Formula & System & Functional & Remark & Result \\
\hline
clean (100) surface of TiN & reaction MoO2Cl2 → MoO2Cl* + Cl* at a full inhibitor layer of 1,2-ethanedithiol (bound by ethanedithiol → C2H5S2* + ½ H2; 3.4 per nm²), 1.78 nm² cell & optB88-vdW//r2SCAN+rVV10 & not checked against measurements; from a constrained structure, not a true saddle; the inhibitors move aside, over an unknown barrier; the reference layer relaxed to a lower form & saddle-point energy relative to the isolated reactants -1.07 eV; activation energy from the adsorbed state 0.89 eV; ΔE$_{TS}$ = E$_{TS}$(with inhibitor) − E$_{TS}$(without inhibitor), best site on each surface 2.41 eV \\
bare Ru(0001) & reaction Ru(tmm)(CO)3 → Ru(tmm)(CO)2* + CO* (Ru(tmm)(CO)3 = tricarbonyl(trimethylenemethane)ruthenium) at a full inhibitor layer of benzoic acid (bound by PhCOOH → C7H5O2* + ½ H2; 1.9 per nm²), less one molecule per cell,, 1.57 nm² cell & r2SCAN+rVV10 & not checked against measurements; from a constrained structure, not a true saddle & saddle-point energy relative to the isolated reactants -3.80 eV; activation energy from the adsorbed state 0.20 eV; ΔE$_{TS}$ = E$_{TS}$(with inhibitor) − E$_{TS}$(without inhibitor), best site on each surface 0.13 eV \\
wurtzite-phase ZnO(0001) hydroxylated to a coverage of 5.6 bridge-bonded OH per nm² & reaction [C6H6N]* + Ru(EtCp)2 → EtCp* + [C6H6N]Ru(EtCp) (Ru(EtCp)2 = bis(ethylcyclopentadienyl)ruthenium) at a full inhibitor layer of aniline (bound by aniline + OH* → C6H6N* + H2O; 4.9 per nm²), 1.44 nm² cell & HSE06-D3(BJ)//r2SCAN+rVV10 & not checked against measurements; a surface atom is drawn up, over an unknown barrier; from a constrained structure, not a true saddle; the polar slab has an unscreened field & saddle-point energy relative to the isolated reactants 5.42 eV; activation energy from the adsorbed state 6.23 eV \\
amorphous MoO$_{3}$ surface bearing 4.1 OH groups per square nanometer, a model of the native oxide on Mo metal & reaction Ru(EtCp)2 → C14H17Ru* + H* (by C-H scission; Ru(EtCp)2 = bis(ethylcyclopentadienyl)ruthenium) at a full inhibitor layer of ethanol (bound by EtOH + OH* → C2H5O* + H2O; 3.4 per nm²), less one molecule per cell,, 1.46 nm² cell & optB88-vdW//r2SCAN+rVV10 & not checked against measurements; from a constrained structure, not a true saddle; its electronic state is in doubt; one patch of a glass that a learned potential made & saddle-point energy relative to the isolated reactants 0.08 eV; ΔE$_{TS}$ = E$_{TS}$(with inhibitor) − E$_{TS}$(without inhibitor), best site on each surface 0.20 eV \\
clean (111) surface of copper & reaction Ru(tmm)(CO)3 → Ru(tmm)(CO)2* + CO* (Ru(tmm)(CO)3 = tricarbonyl(trimethylenemethane)ruthenium) at a full inhibitor layer of butanoic acid (bound by nPrCOOH → C4H7O2* + ½ H2; 6.1 per nm²), less one molecule per cell,, 1.48 nm² cell & optB88-vdW//r2SCAN+rVV10 & not checked against measurements; an unconfirmed saddle; the inhibitors move aside, over an unknown barrier & saddle-point energy relative to the isolated reactants 2.03 eV; activation energy from the adsorbed state 2.57 eV; ΔE$_{TS}$ = E$_{TS}$(with inhibitor) − E$_{TS}$(without inhibitor), best site on each surface 2.07 eV \\
native cobalt oxide, modelled as wurtzite CoO(0001) with 5.7 bridging OH/nm² & reaction O-H* + HfCl4 → O-HfCl3* + HCl at a full inhibitor layer of 3-hexyne (bound by hexyne + H* → C6H11*; 2.8 per nm²), less one molecule per cell,, 1.40 nm² cell & r2SCAN+rVV10 & not checked against measurements; from a constrained structure, not a true saddle; the products lie above the transition state & saddle-point energy relative to the isolated reactants -2.02 eV; ΔE$_{TS}$ = E$_{TS}$(with inhibitor) − E$_{TS}$(without inhibitor), best site on each surface 0.50 eV \\
bare Mo(110) & reaction [C6H5N]H* + InCp → [C6H5N]In* + CpH (InCp = (cyclopentadienyl)indium) at a full inhibitor layer of aniline (bound by aniline → C6H6N* + ½ H2; 2.6 per nm²), 1.54 nm² cell & optB88-vdW//r2SCAN+rVV10 & not checked against measurements; an unconfirmed saddle & saddle-point energy relative to the isolated reactants 1.08 eV; activation energy from the adsorbed state 1.71 eV \\
pristine cubic TaN(100), distorted & reaction MoO2Cl2 → MoO2Cl* + Cl* at a full inhibitor layer of pyridine (bound by pyridine → C5H4N* + ½ H2; 5.2 per nm²), 1.54 nm² cell & rev-vdW-DF2//r2SCAN+rVV10 & not checked against measurements; the ideal slab's distortion is peculiar to this cell; the reference layer relaxed to a lower form & saddle-point energy relative to the isolated reactants 1.94 eV; ΔE$_{TS}$ = E$_{TS}$(with inhibitor) − E$_{TS}$(without inhibitor), best site on each surface 6.86 eV; reaction energy from the separated reactants to the adsorbed products 0.57 eV \\